Computed values

formula & symmetry & method & remark & result & experiment \\
\hline
orthorhombic PtSi(011) on a hexagonal Ru(0001) substrate, lattice match 3 & - & r2SCAN+rVV10 & - & W_sep 3.58 J m-2; closest atomic contact across the interface 2.26 Å; work function difference (PtSi minus Ru) -0.0247 eV & - \\
trigonal Te(10-10) on an orthorhombic PtGeSe(010) substrate & - & r2SCAN+rVV10 & - & W_sep 0.440 J m-2; closest atomic contact across the interface 2.75 Å; dipole-induced potential shift at the interface -0.802 eV & - \\
Im-3m Nb(110) on I41/amd YSi2(103) & - & r2SCAN+rVV10 & - & W_sep 3.61 J m-2; closest atomic contact across the interface 2.49 Å; work function difference (Nb minus YSi2) 0.297 eV & - \\
Si-terminated Ti3SiC2(0001) with a Cu(001) overlayer & - & r2SCAN+rVV10 & - & W_sep 3.76 J m-2; adhesion work (no more than twice the surface energy of the metal) 3.76 J m-2; Young–Dupré contact angle 30.3 degrees; interfacial distance 1.69 Å & - \\
Ag2GaAlTe4(110) surface & I-4 & r²SCAN & perhaps lowered by a distortion & surface energy γ 0.47 J m-2 & - \\
tetragonal WSi2(001) on a cubic Ca3SnO(100) substrate & - & r2SCAN+rVV10 & this method failed a lab check: work of separation & W_sep 1.53 J m-2 & - \\
orthorhombic WTe2(001) on a rhombohedral Sr2NBr(10-14) substrate & - & r2SCAN+rVV10 & - & closest atomic contact across the interface 3.54 Å; dipole-induced potential shift at the interface 1.54 eV & - \\
cubic Rh(100) on a monoclinic BiVO4(010) substrate & - & r2SCAN+rVV10 & this method failed a lab check: work of separation & W_sep 1.59 J m-2 & - \\
InAs/AlSb heterojunction, strained to AlAs0.25Sb0.75 (001) & - & HSE06 with spin–orbit coupling & - & CBO (AlSb − InAs) 1.29 eV; VBO (InAs − AlSb) -0.250 eV; theoretical energy gap of InAs 0.307 eV; theoretical energy gap of AlSb 1.34 eV & the interface of AlSb with InAs: conduction band offset = 1.35 eV (AlSb's edge is the higher, InAs Gamma minimum to AlSb X minima); the interface of InAs with AlSb: valence band offset = 0.11 eV (AlSb's edge is the higher, 300 K) \\
Fm-3m NaF(100) on F-43m CdSe(110), fit 3 & - & r2SCAN+rVV10 & - & W_sep 0.212 J m-2; closest atomic contact across the interface 2.38 Å; dipole-induced potential shift at the interface -1.67 eV & - \\
tetragonal Ca3BN3(110) on a tetragonal LaCuOSe(101) substrate & - & r2SCAN+rVV10 & - & W_sep 0.976 J m-2; closest atomic contact across the interface 1.93 Å; dipole-induced potential shift at the interface -0.110 eV & - \\
ZrGa(110) surface & I41/amd & r²SCAN & - & electron work function 4.37 eV & - \\